Simulation summary

| Compound | Symmetry | System | Functional | Remark | Result |
|---|---|---|---|---|---|
| SrNi2Ga2 | I4/mmm | (101) surface, 11.5 Å film | r2SCAN | - | mean distance to the nearest neighbour 2.451 Å; distance between the film's outermost nuclei 10.44 Å; shortest distance between two atoms 2.272 Å |
| rock-salt SnTe | Fm-3m | (11-20) surface, 13.3 Å film | PBEsol | - | mean distance to the nearest neighbour 2.984 Å; distance between the film's outermost nuclei 11.25 Å; shortest distance between two atoms 2.971 Å |
| Hf5MnFe4 | P4/mmm | (101) surface, 12.2 Å film | PBEsol | - | mean distance to the nearest neighbour 2.614 Å; distance between the film's outermost nuclei 11.43 Å; shortest distance between two atoms 2.489 Å |
| HfGe2 | P6222, no. 180 | (0001)-oriented surface, thickness t = 21.0 Å | r2SCAN | - | mean distance to the nearest neighbour 2.739 Å; distance between the film's outermost nuclei 18.68 Å; shortest distance between two atoms 2.708 Å |
| Sc3Mn2PdGe3 | Amm2, no. 38 | (010)-oriented surface, thickness t = 16.9 Å | PBEsol | not the ground state | mean distance to the nearest neighbour 2.572 Å; distance between the film's outermost nuclei 15.80 Å; shortest distance between two atoms 2.446 Å |
| UCdO4 | Cmmm, no. 65 | (010)-oriented surface, thickness t = 3.5 Å | HSE06 | - | mean distance to the nearest neighbour 2.101 Å; distance between the film's outermost nuclei 2.412 Å; shortest distance between two atoms 2.030 Å |
| PtPd2Te6 | - | (11-20)-oriented film, ~10 Å thick ({10-10} of the parent hexagonal lattice), outermost Te replaced by Se | PBEsol | - | mean distance to the nearest neighbour 2.593 Å; height between the outermost atoms 8.602 Å; distance from a replaced site to the nearest atom of the rest of the film 2.517 Å |
| Cd4HgS4Se | Cm | (010) surface, 4.2 Å film | HSE06 | - | mean distance to the nearest neighbour 2.472 Å; distance between the film's outermost nuclei 2.880 Å; shortest distance between two atoms 2.458 Å |
| CdHgTe2 | I-42d | (110) surface, 6.9 Å film | HSE06 | - | mean distance to the nearest neighbour 2.785 Å; distance between the film's outermost nuclei 5.007 Å; shortest distance between two atoms 2.765 Å |
| TiTaMoIr | F-43m | (110) surface, 4.4 Å film | r2SCAN | - | mean distance to the nearest neighbour 2.574 Å; distance between the film's outermost nuclei 2.115 Å; shortest distance between two atoms 2.572 Å |
| AuCoO2 | R-3m, no. 166 | (11-20)-oriented surface, thickness t = 4.3 Å | r2SCAN | - | mean distance to the nearest neighbour 1.893 Å; distance between the film's outermost nuclei 2.886 Å; shortest distance between two atoms 1.832 Å |
| AgAsO3 | C2/m, no. 12 | (110)-oriented surface, thickness t = 16.3 Å | PBEsol | - | mean distance to the nearest neighbour 1.912 Å; distance between the film's outermost nuclei 16.02 Å; shortest distance between two atoms 1.678 Å |